Computed values

Formula  Space group  Case  Method  Remark  Result  measured
Sr2Ni4GeSi  #164  (10-10) surface, slab thickness = 3.5 Å  PBEsol  doubtful  DOS near E_F (about ±0.2 eV) 1.033 states/eV per atom  -
TeSO4  #9  -  HSE06  -  calculated widest DOS gap near the Fermi level E_F 4.305 eV; calculated occupied-unoccupied gap 4.305 eV  -
TaW2  #194  -  r2SCAN  -  cell volume per atom 17.3 Å^3/atom  -
BaPdRhGe2  #119  substitutional Au on the Pd site (Au_Pd), site fraction 1/5  SG4  -  DOS near E_F (about ±0.4 eV) 0.656 states/eV per atom  -
RuAl3  #136  substitutional In on the Al site (In_Al) (9-fold site), site fraction 1/24  M06-SX  -  calculated widest DOS gap near the Fermi level E_F 0.556 eV; calculated occupied-unoccupied gap 0.556 eV  -
PtN2  #205  substitutional Bi on the Pt site (Bi_Pt), site fraction 1/8  WC  doubtful  total magnetic moment per cell 0.366 μB; largest local spin magnetic moment μ_spin 0.033 μB  -
Y2TiNbGe2  #115  neutral vacancy on the Y sublattice (V_Y), 24-atom supercell, referenced to the pure elements  r2SCAN  -  E_form 3.40 eV  -
Ni7PtSi4  #121  -  PET-OMat-S (machine-learned potential)  -  E_f -0.44 eV atom⁻¹  -
La2BiS  #166  substitutional Sr on the La site (Sr_La), site fraction 1/14  BLYP  -  DOS near E_F (about ±0.4 eV) 0.470 states/eV per atom  -
Zr2AgAl  #123  neutral vacancy on the Al sublattice (V_Al), supercell of 32 atoms  r2SCAN  -  mean radial displacement of the defect's first coordination shell (positive outward) -0.043 Å; largest host-atom relaxation distance 0.123 Å  -
Hf2RhNiCu2Al2  #115  substitutional Pd on the Rh site (Pd_Rh), site fraction 1/4  vdW-DF3-opt2  -  DOS near E_F (about ±0.4 eV) 0.494 states/eV per atom  -
Pt3Cu2  #12  -  LDA  -  DOS near E_F (about ±0.4 eV) 0.799 states/eV per atom  -
HgZn3Se4  #31  -  PBEsol  -  Hill-averaged shear modulus G_H 23.80 GPa; isotropic Young's modulus in the Voigt–Reuss–Hill (VRH) scheme 63.18 GPa; ν_VRH 0.327  -
CaMnFeSi2  #119  (100) surface, slab thickness = 5.8 Å  PBEsol+DMFT  -  maximum long-time d-shell magnetic moment in the paramagnetic phase 3.214 μB; max. d-shell μ_inst 3.409 μB  -
LaIrGe  #194  (11-20) surface, slab thickness = 4.3 Å  HISS  -  calculated electronic band gap 0.00 eV  bulk LaIrGe (tI12 (LaPtSi), I41md): band gap 0 eV (a metal, no gap)
Pt5Ni  -  (010) thin film, ≈12-Å-thick layer  PBEsol  -  DOS near E_F (about ±0.2 eV) 1.646 states/eV per atom; spin polarisation in the vicinity of the Fermi level -32.69 %; largest local spin magnetic moment μ_spin 0.759 μB  -